DFT results

Compound	Space group	System	Theory	net spin magnetization summed over all Al sites [electrons]	net spin magnetization summed over all Ca sites [electrons]	net spin magnetization summed over all N sites [electrons]	net spin magnetization summed over all Zr sites [electrons]
wurtzite AlN	P63mc	Ca on Al's site next to Zr on Al's site, charge -1, spin 1/2, about Cs symmetry	DD-PBE0 on HSE06 geometries	0.18	0.03	0.26	0.54